Calculated properties

Ca₂Cu₂In (C2/c)
functional: r²SCAN
color coordinate L*: 85
color coordinate a*: -1
colour coordinate b*: 4
CIELAB chroma C*: 5